Ga2Si2O7 (space group C2/c)
functional: r²SCAN
net moment: 0.0 μB/atom

Hf2AuC (space group P63/mmc)
functional: r²SCAN
net moment: 0.0 μB/atom

ZnIn2SnN4 (space group I-4)
functional: r2SCAN+rVV10
net moment: 0.0 μB/atom

ZnSb2 (space group Pna2_1)
functional: r2SCAN+rVV10
net moment: 0.0 μB/atom

CoAl3 (space group P6_3/mmc)
functional: r²SCAN
net moment: 0.0 μB/atom

IrN2 (space group P21/c)
functional: r²SCAN
net moment: 0.0 μB/atom

NiCd (space group P4/mmm)
functional: r²SCAN
net moment: 0.0 μB/atom

CaTaNbO6 (space group P3)
functional: r2SCANh
net moment: 0.0 μB/atom